Relaxed structures from a DFT study of interstitial Na at the threading mixed (a+c) dislocation in AlN (P63mc)

They can include metastable forms and reference structures, such as a clean host or a free molecule. Learned potentials proposed many of the starting structures, and made any amorphous part.

The defect in the dipole's cell (Al336N336Na, charge +1), relaxed in r2SCAN:
673
Lattice="18.421 -18.8895 1.8583 18.7425 18.8895 -2.6399 0 0 9.9566" pbc="T T T"
N 16.709 11.746 -1.451
N 22.897 11.657 -1.547
Al 27.477 7.246 -1.417
N 19.839 11.691 -1.419
Al 25.933 9.861 -1.276
N 21.586 14.374 -1.275
N 15.437 14.508 -1.308
Al 13.485 9.948 -1.158
N 18.546 14.402 -1.232
Al 24.427 7.214 -1.085
Al 26.056 4.589 -1.049
Al 15.107 7.205 -1.002
Al 22.874 9.873 -1.002
Al 24.464 12.524 -1.022
N 20.41 17.099 -0.957
Al 18.257 7.212 -0.885
Al 21.364 7.201 -0.913
Al 16.653 9.914 -0.936
Al 19.789 9.888 -0.888
Al 15.14 12.648 -0.907
N 17.334 17.158 -0.919
Al 27.89 2.057 -0.762
Al 16.832 4.515 -0.801
Al 19.954 4.518 -0.772
Al 23.03 4.521 -0.845
Al 18.317 12.584 -0.779
Al 21.415 12.567 -0.818
Al 24.844 1.855 -0.674
Al 34.517 1.003 -0.612
Al 31.432 1.232 -0.619
Al 18.678 1.82 -0.583
Al 21.765 1.82 -0.606
Al 17.118 15.326 -0.555
Al 20.125 15.283 -0.556
Al 29.495 -0.387 -0.498
Al 23.565 -0.875 -0.389
Al 26.625 -0.8 -0.389
N 31.873 4.681 -0.317
Al 18.946 18.021 -0.242
Al 9.446 0.453 -0.072
Al 33.414 3.713 -0.083
Al 28.373 -3.566 0.013
N 7.099 4.412 -0.015
Al 6.561 0.779 0.058
Al 3.509 0.87 0.073
Al 13.177 -3.682 0.228
N 28.961 4.669 0.31
N 8.835 7.095 0.297
Al 5.436 3.539 0.392
N 10.404 9.91 0.447
Al 30.266 -6.144 0.488
Na 30.555 -2.538 0.461
N 10.378 4.268 0.477
N 27.427 7.262 0.463
N 8.722 -4.665 0.627
Al 8.625 3.432 0.602
N 11.966 7.115 0.648
N 25.891 9.888 0.609
Al 11.765 -6.37 0.701
Al 30.533 3.932 0.695
Al 7.195 6.205 0.698
N 7.172 -7.273 0.786
N 26.045 4.566 0.831
N 24.407 7.215 0.801
N 13.522 9.948 0.76
Al 29.005 6.425 0.875
N 15.125 7.195 0.911
N 22.847 9.891 0.89
N 24.41 12.565 0.865
Al 10.252 -9.016 0.968
Al 10.275 -3.87 0.991
N 32.695 -1.518 0.992
N 13.679 4.411 0.96
N 23.042 4.509 1.047
Al 10.364 6.121 1.038
N 18.268 7.209 1.018
N 21.362 7.202 0.983
Al 27.465 9.018 1.034
N 16.664 9.925 0.972
N 19.778 9.905 1.011
N 15.168 12.684 1.006
N 27.966 1.967 1.124
N 16.854 4.496 1.106
N 19.973 4.506 1.128
N 18.291 12.623 1.125
N 21.374 12.6 1.079
Al 8.745 -6.412 1.196
N 5.832 -4.575 1.165
N 24.88 1.828 1.225
Al 11.935 8.968 1.188
N 34.536 1.067 1.296
N 31.478 1.397 1.274
N 12.504 1.611 1.325
N 15.608 1.763 1.309
N 18.703 1.801 1.319
N 21.793 1.803 1.295
Al 25.974 6.354 1.303
N 20.034 15.323 1.342
N 16.939 15.358 1.343
N 29.601 -0.52 1.378
Al 27.608 3.757 1.386
Al 13.556 6.256 1.415
Al 24.405 8.989 1.368
Al 13.525 11.771 1.357
Al 32.869 -3.231 1.496
N 7.8 -1.968 1.497
N 20.519 -0.906 1.525
N 23.599 -0.896 1.51
N 26.66 -0.817 1.502
Al 12.162 3.438 1.537
Al 22.923 6.307 1.542
Al 15.074 9.018 1.462
Al 22.913 11.653 1.542
N 4.738 -1.835 1.61
N 11.322 -1.334 1.628
N 14.352 -0.995 1.629
N 17.436 -0.918 1.562
Al 24.608 3.636 1.64
Al 16.712 6.313 1.596
Al 19.837 6.31 1.634
Al 18.222 9.008 1.587
Al 21.332 8.988 1.555
Al 16.703 11.713 1.613
N 22.326 -14.388 1.715
N 19.211 -14.337 1.735
Al 7.393 -3.749 1.726
N 19.234 -3.614 1.746
N 22.326 -3.615 1.724
Al 34.344 -0.731 1.675
Al 15.322 3.582 1.714
Al 21.546 3.611 1.75
Al 19.837 11.681 1.661
N 18.874 18.055 1.653
N 25.447 -3.582 1.784
N 9.418 0.484 1.79
Al 18.449 3.613 1.772
N 33.388 3.798 1.789
Al 15.353 14.404 1.845
Al 21.561 14.353 1.814
N 16.153 -14.271 1.893
N 20.931 -11.687 1.871
N 24.079 -11.739 1.927
N 22.545 -9.021 1.927
N 20.931 -6.317 1.866
N 24.055 -6.32 1.899
N 16.169 -3.634 1.857
N 28.601 -3.423 1.914
Al 31.347 -0.399 1.855
N 6.568 0.819 1.947
Al 23.376 0.921 1.934
Al 26.488 1.012 1.882
Al 18.483 14.382 1.862
Al 18.859 -17.972 1.968
N 17.833 -11.645 1.971
N 19.426 -8.993 1.953
N 25.691 -9.03 2.045
N 17.837 -6.309 1.953
Al 4.415 -3.644 1.986
Al 14.13 0.834 2.005
N 3.524 0.898 1.971
Al 17.197 0.898 1.986
Al 20.282 0.907 1.97
Al 29.638 1.536 1.979
N 16.338 -8.981 2.124
N 27.209 -6.254 2.066
N 13.15 -3.759 2.094
Al 33.074 2.026 2.071
Al 20.387 17.075 2.123
Al 20.739 -15.292 2.222
N 14.765 -11.608 2.24
N 14.775 -6.342 2.177
Al 19.012 -1.802 2.202
Al 22.094 -1.797 2.176
Al 25.186 -1.753 2.187
Al 28.276 -1.598 2.188
Al 11.178 0.522 2.174
Al 17.319 17.128 2.161
Al 17.671 -15.247 2.308
Al 15.945 -1.824 2.277
Al 9.493 -1.488 2.333
Al 6.356 -1.016 2.282
Al 3.265 -0.921 2.348
N 5.456 3.573 2.298
Al 22.474 -12.616 2.424
N 13.264 -8.972 2.44
N 30.415 -6.123 2.444
Al 17.733 -4.506 2.446
Al 20.801 -4.507 2.368
Al 23.912 -4.498 2.387
Al 12.902 -1.969 2.39
Al 19.374 -12.576 2.453
Al 20.979 -9.901 2.507
Al 24.1 -9.932 2.548
Al 19.399 -7.199 2.517
Al 22.498 -7.212 2.483
Al 27.093 -4.404 2.522
N 8.641 3.438 2.493
N 30.39 3.677 2.462
Al 16.318 -12.53 2.641
Al 17.897 -9.876 2.614
Al 25.636 -7.196 2.58
N 11.713 -6.342 2.58
Al 14.716 -4.552 2.646
N 7.221 6.222 2.607
N 11.723 -11.593 2.657
Al 27.24 -9.953 2.741
Al 16.34 -7.202 2.685
Al 8.201 1.594 2.651
Al 5.124 1.745 2.662
Al 2.05 1.808 2.674
N 10.202 -8.993 2.849
Al 28.787 -7.125 2.833
N 10.144 -3.659 2.763
Al 31.944 4.598 2.796
N 28.953 6.364 2.755
Al 14.837 -9.851 2.873
N 27.421 8.985 2.916
Al 13.294 -12.472 3.028
Al 13.294 -7.206 3.002
Al 7.103 4.374 3.048
N 10.419 6.123 2.96
N 8.687 -6.359 3.075
Al 11.704 -4.552 3.096
Al 30.509 -4.349 3.112
N 11.975 8.958 3.104
N 32.279 -3.413 3.169
N 25.926 6.314 3.189
Al 11.786 -9.847 3.256
N 27.517 3.666 3.252
N 13.585 6.243 3.325
N 24.369 8.97 3.256
N 13.56 11.786 3.269
Al 10.262 -7.244 3.443
N 12.143 3.449 3.428
Al 29.07 4.627 3.431
N 22.886 6.282 3.436
Al 8.804 7.08 3.357
N 15.096 9.02 3.373
N 22.894 11.659 3.431
N 24.55 3.591 3.531
N 16.71 6.302 3.502
N 19.814 6.295 3.533
N 18.22 9.013 3.49
N 21.312 8.984 3.45
Al 10.37 9.893 3.502
N 16.71 11.746 3.524
N 7.285 -3.662 3.592
N 34.255 -0.751 3.56
N 15.301 3.562 3.62
N 21.502 3.58 3.648
Al 10.419 4.293 3.56
Al 27.478 7.243 3.561
N 19.833 11.7 3.56
Al 8.839 -4.623 3.746
N 31.32 -0.525 3.705
N 18.417 3.589 3.676
Al 11.947 7.121 3.708
Al 25.933 9.86 3.703
N 21.566 14.378 3.707
N 15.34 14.499 3.721
N 23.331 0.882 3.836
N 26.444 0.955 3.787
Al 13.496 9.935 3.828
N 18.483 14.421 3.76
N 18.873 -17.943 3.869
Al 7.219 -7.253 3.884
N 4.332 -3.596 3.877
N 14.103 0.799 3.9
N 17.163 0.864 3.885
N 20.241 0.874 3.87
N 29.574 1.355 3.861
Al 26.059 4.583 3.93
Al 24.428 7.212 3.893
N 11.158 0.552 4.048
N 33.041 2.054 3.951
Al 13.655 4.451 4.021
Al 15.11 7.201 3.978
Al 16.655 9.914 4.044
Al 22.873 9.874 3.976
Al 24.462 12.524 3.957
N 20.4 17.1 4.022
N 20.751 -15.267 4.124
N 18.974 -1.836 4.1
N 22.061 -1.831 4.076
N 25.162 -1.794 4.088
N 28.267 -1.677 4.094
Al 32.671 -1.615 4.101
Al 23.032 4.521 4.133
Al 18.258 7.212 4.093
Al 21.364 7.202 4.066
Al 19.787 9.893 4.09
Al 15.141 12.63 4.094
N 17.32 17.155 4.058
N 17.672 -15.214 4.203
N 15.905 -1.864 4.172
N 9.433 -1.383 4.234
N 6.292 -0.962 4.184
N 3.198 -0.876 4.247
Al 27.896 2.033 4.23
Al 16.833 4.514 4.177
Al 19.955 4.518 4.206
Al 18.307 12.594 4.204
Al 21.411 12.569 4.162
N 19.37 -12.557 4.349
N 22.483 -12.595 4.326
Al 5.842 -4.597 4.265
N 17.691 -4.536 4.339
N 20.774 -4.53 4.267
N 23.9 -4.521 4.291
N 12.882 -2.025 4.268
Al 24.849 1.851 4.304
N 20.972 -9.895 4.406
N 19.373 -7.209 4.412
N 22.489 -7.22 4.387
N 27.092 -4.446 4.436
Al 34.519 1.005 4.38
Al 31.435 1.242 4.395
Al 12.505 1.676 4.395
Al 15.591 1.792 4.384
Al 18.68 1.819 4.395
Al 21.768 1.819 4.372
Al 16.995 15.337 4.44
Al 20.091 15.287 4.421
N 16.297 -12.507 4.527
N 17.874 -9.871 4.506
N 24.109 -9.928 4.454
N 25.646 -7.212 4.492
N 14.654 -4.589 4.53
Al 29.576 -0.481 4.504
N 8.148 1.658 4.541
Al 17.407 -17.016 4.601
N 16.296 -7.218 4.574
Al 7.748 -2.043 4.598
Al 17.42 -0.894 4.64
Al 20.498 -0.889 4.603
Al 23.58 -0.877 4.589
Al 26.655 -0.804 4.592
N 1.996 1.846 4.572
N 5.077 1.79 4.56
N 27.266 -9.965 4.654
N 28.819 -7.157 4.745
Al 4.708 -1.866 4.69
Al 11.295 -1.212 4.724
Al 14.34 -0.953 4.705
N 31.861 4.677 4.659
Al 18.927 18.016 4.735
Al 19.254 -14.363 4.818
Al 22.351 -14.414 4.789
N 14.794 -9.865 4.759
Al 19.222 -3.596 4.825
Al 22.309 -3.599 4.795
Al 25.428 -3.564 4.844
N 13.238 -12.511 4.907
Al 20.947 -11.696 4.95
N 13.236 -7.236 4.886
Al 20.924 -6.305 4.944
Al 16.169 -3.608 4.942
Al 9.447 0.452 4.906
Al 33.412 3.72 4.897
Al 16.217 -14.297 4.988
Al 24.073 -11.75 4.996
Al 19.437 -8.988 5.034
Al 22.539 -9.018 5.001
Al 17.843 -6.296 5.037
Al 24.037 -6.308 4.973
N 11.618 -4.633 4.963
N 30.335 -4.324 4.961
Al 6.561 0.779 5.036
N 7.097 4.41 4.963
Al 17.869 -11.653 5.058
N 11.737 -9.877 5.138
Al 25.668 -9.033 5.11
Al 27.179 -6.26 5.133
Al 28.611 -3.466 5.063
Al 3.509 0.87 5.052
Al 16.365 -8.978 5.213
Al 13.178 -3.682 5.206
Al 14.815 -11.631 5.334
N 10.203 -7.278 5.322
Al 14.796 -6.32 5.271
N 28.951 4.669 5.291
N 8.832 7.088 5.273
Al 5.435 3.538 5.37
N 27.424 7.263 5.44
N 10.394 9.89 5.414
Al 13.307 -8.982 5.535
Al 30.341 -6.18 5.492
N 10.377 4.266 5.454
N 8.719 -4.665 5.606
Al 8.625 3.431 5.579
N 11.965 7.112 5.626
N 25.891 9.888 5.587
Al 11.765 -6.37 5.679
Al 30.523 3.938 5.69
Al 7.193 6.201 5.675
N 13.519 9.945 5.746
Al 11.78 -11.619 5.756
N 7.171 -7.273 5.764
N 26.043 4.564 5.81
N 24.407 7.215 5.779
N 24.41 12.564 5.844
Al 10.252 -9.016 5.947
N 13.679 4.411 5.938
Al 29.001 6.425 5.855
N 15.126 7.195 5.891
N 22.846 9.891 5.868
Al 10.274 -3.87 5.97
N 32.661 -1.579 5.988
N 23.041 4.508 6.026
Al 10.362 6.118 6.015
N 18.267 7.21 5.997
N 21.362 7.201 5.961
Al 27.464 9.018 6.012
N 16.663 9.927 5.951
N 19.777 9.905 5.989
N 15.152 12.671 5.997
N 5.825 -4.575 6.144
N 27.95 1.962 6.11
N 16.854 4.497 6.085
N 19.973 4.506 6.106
N 18.288 12.62 6.105
N 21.373 12.599 6.058
Al 8.744 -6.412 6.175
Al 32.309 -3.392 6.219
N 24.877 1.824 6.204
Al 11.931 8.964 6.166
N 34.525 1.039 6.279
N 31.47 1.332 6.281
N 12.504 1.611 6.303
N 15.608 1.763 6.287
N 18.703 1.802 6.297
N 21.792 1.802 6.273
Al 25.972 6.353 6.281
Al 24.405 8.989 6.346
Al 13.497 11.78 6.343
N 20.032 15.324 6.318
N 16.929 15.362 6.334
N 29.553 -0.524 6.379
Al 27.604 3.752 6.366
Al 13.555 6.255 6.393
Al 15.072 9.021 6.441
N 17.347 -16.988 6.495
N 7.798 -1.969 6.476
N 17.436 -0.918 6.54
N 20.517 -0.906 6.503
N 23.596 -0.898 6.488
N 26.659 -0.837 6.486
Al 12.162 3.438 6.515
Al 22.923 6.306 6.52
Al 21.331 8.988 6.533
Al 22.913 11.652 6.521
N 4.733 -1.835 6.589
N 11.322 -1.333 6.606
N 14.352 -0.995 6.607
Al 34.297 -0.781 6.638
Al 24.607 3.633 6.617
Al 16.712 6.314 6.575
Al 19.836 6.31 6.612
Al 18.221 9.01 6.565
Al 16.695 11.719 6.597
Al 19.835 11.681 6.639
N 18.872 18.054 6.632
N 22.325 -14.389 6.693
N 19.21 -14.336 6.714
Al 7.388 -3.749 6.705
N 19.232 -3.613 6.723
N 22.322 -3.616 6.697
N 25.435 -3.591 6.746
Al 15.321 3.582 6.692
Al 21.545 3.611 6.728
Al 15.271 14.453 6.723
N 20.93 -11.687 6.849
N 20.93 -6.318 6.844
N 16.169 -3.634 6.834
Al 31.304 -0.52 6.817
N 9.417 0.483 6.768
Al 18.449 3.613 6.751
N 33.385 3.784 6.765
Al 18.472 14.385 6.821
Al 21.559 14.354 6.788
Al 18.86 -17.971 6.949
N 16.152 -14.268 6.873
N 24.076 -11.742 6.904
N 17.832 -11.644 6.95
N 19.425 -8.993 6.931
N 22.543 -9.023 6.904
N 17.836 -6.309 6.931
N 24.052 -6.324 6.878
N 6.567 0.818 6.925
N 3.521 0.897 6.949
Al 20.28 0.907 6.947
Al 23.372 0.919 6.912
Al 26.48 0.998 6.859
Al 29.612 1.443 6.914
N 25.685 -9.039 7.02
N 27.199 -6.282 7.041
Al 4.404 -3.643 6.965
N 28.599 -3.483 6.962
Al 14.129 0.834 6.983
Al 17.197 0.898 6.964
Al 33.062 2.003 7.041
N 16.337 -8.981 7.102
N 13.151 -3.759 7.072
Al 17.314 17.122 7.124
Al 20.384 17.073 7.097
Al 20.738 -15.292 7.201
N 14.763 -11.609 7.218
N 14.774 -6.342 7.155
Al 19.011 -1.802 7.179
Al 22.089 -1.799 7.152
Al 25.175 -1.763 7.159
Al 28.271 -1.631 7.181
Al 11.177 0.522 7.152
Al 17.67 -15.246 7.289
Al 20.797 -4.507 7.345
Al 15.945 -1.824 7.254
Al 9.492 -1.488 7.31
Al 6.353 -1.017 7.26
Al 3.258 -0.922 7.326
N 5.455 3.571 7.276
Al 19.374 -12.576 7.432
Al 22.472 -12.618 7.402
N 13.263 -8.973 7.419
N 30.384 -6.207 7.379
Al 17.732 -4.506 7.423
Al 23.897 -4.501 7.359
Al 12.901 -1.969 7.368
N 30.403 3.705 7.45
Al 20.978 -9.903 7.485
Al 24.096 -9.937 7.526
Al 19.397 -7.2 7.495
Al 22.494 -7.216 7.462
Al 27.028 -4.438 7.472
N 8.64 3.437 7.47
Al 16.317 -12.529 7.62
N 11.719 -11.594 7.636
Al 17.897 -9.876 7.593
Al 25.626 -7.212 7.559
N 11.713 -6.342 7.558
Al 14.716 -4.552 7.624
Al 8.2 1.593 7.629
Al 5.122 1.744 7.64
N 7.218 6.217 7.584
Al 27.234 -9.964 7.716
Al 16.34 -7.202 7.663
N 10.145 -3.658 7.741
Al 2.045 1.806 7.652
N 28.953 6.372 7.733
N 10.201 -8.993 7.828
Al 28.772 -7.16 7.819
Al 31.955 4.605 7.775
Al 14.836 -9.852 7.851
Al 30.224 -4.38 7.913
N 10.418 6.12 7.938
N 27.42 8.987 7.895
Al 13.291 -12.472 8.006
Al 13.294 -7.206 7.981
Al 7.102 4.371 8.026
N 8.687 -6.359 8.054
Al 11.704 -4.552 8.074
N 32.152 -3.44 8.078
N 11.969 8.954 8.084
Al 11.785 -9.847 8.235
N 27.516 3.681 8.23
N 25.924 6.318 8.167
N 24.369 8.97 8.234
N 13.585 6.242 8.303
Al 8.801 7.073 8.336
N 13.523 11.816 8.261
Al 10.262 -7.244 8.421
N 12.144 3.448 8.407
Al 29.075 4.635 8.404
N 22.886 6.282 8.414
N 15.089 9.028 8.351
N 21.313 8.982 8.428
N 34.253 -0.754 8.529
N 24.549 3.593 8.509
Al 10.42 4.292 8.539
N 16.708 6.304 8.48
N 19.813 6.295 8.512
N 18.219 9.013 8.468
Al 10.356 9.876 8.486
N 7.285 -3.663 8.57
N 15.301 3.562 8.598
N 21.5 3.58 8.627
Al 8.839 -4.623 8.724
N 31.277 -0.57 8.708
N 18.416 3.589 8.654
Al 11.947 7.12 8.687
N 18.868 -17.947 8.848
N 20.239 0.875 8.848
N 23.328 0.883 8.814
N 26.441 0.96 8.765
N 29.565 1.382 8.807
Al 7.219 -7.254 8.862
N 4.331 -3.596 8.855
N 14.102 0.799 8.878
N 17.162 0.865 8.863
N 33.04 2.045 8.92
Al 32.684 -1.652 8.985
N 11.157 0.552 9.027
Al 13.655 4.452 8.999
N 20.749 -15.269 9.103
N 18.969 -1.835 9.078
N 22.049 -1.831 9.053
N 25.138 -1.798 9.063
N 28.24 -1.674 9.084
N 17.67 -15.222 9.182
Al 5.841 -4.597 9.242
N 20.757 -4.532 9.244
N 12.881 -2.024 9.246
N 15.903 -1.864 9.15
N 9.433 -1.383 9.212
N 6.291 -0.962 9.162
N 3.197 -0.876 9.225
N 19.368 -12.56 9.328
N 22.481 -12.598 9.305
N 17.686 -4.536 9.317
N 23.849 -4.527 9.264
N 20.969 -9.898 9.385
N 24.102 -9.936 9.433
N 19.369 -7.211 9.391
N 22.478 -7.227 9.365
N 26.91 -4.501 9.373
Al 12.505 1.676 9.373
Al 15.59 1.793 9.362
N 16.297 -12.511 9.506
N 17.872 -9.873 9.485
N 25.619 -7.236 9.47
N 14.652 -4.589 9.508
N 8.147 1.658 9.519
N 5.077 1.79 9.539
Al 17.395 -17.028 9.576
N 27.256 -9.982 9.633
N 16.295 -7.218 9.552
Al 7.747 -2.043 9.575
Al 17.417 -0.894 9.618
Al 20.492 -0.888 9.581
N 1.996 1.846 9.55
N 14.795 -9.863 9.736
N 28.772 -7.212 9.733
N 29.931 -4.497 9.686
Al 4.708 -1.867 9.667
Al 11.294 -1.212 9.702
Al 14.338 -0.952 9.684
Al 19.251 -14.366 9.796
Al 22.349 -14.417 9.768
Al 19.213 -3.596 9.804
Al 22.283 -3.599 9.777
Al 25.349 -3.567 9.833
N 13.244 -12.505 9.884
Al 20.945 -11.699 9.928
N 13.236 -7.235 9.864
Al 20.918 -6.306 9.922
Al 24.023 -6.313 9.949
N 11.618 -4.633 9.941
Al 16.166 -3.608 9.921
Al 16.214 -14.304 9.964
Al 24.071 -11.755 9.974
Al 17.869 -11.656 10.037
Al 19.435 -8.99 10.013
Al 22.535 -9.022 9.979
Al 17.841 -6.296 10.015
N 11.738 -9.875 10.116
Al 25.66 -9.046 10.089
Al 27.144 -6.285 10.107
Al 16.365 -8.977 10.192
Al 14.796 -6.32 10.25
Al 14.819 -11.628 10.312
N 10.203 -7.277 10.3
Al 13.308 -8.981 10.513
Al 11.782 -11.618 10.734
N 17.346 -16.99 11.472
